DFT results

MgZnTi₂O₆ (space group P1̄, triclinic) / r²SCAN / relative mass increase Δm/m_0 for the first Si uptake step: 5.0 %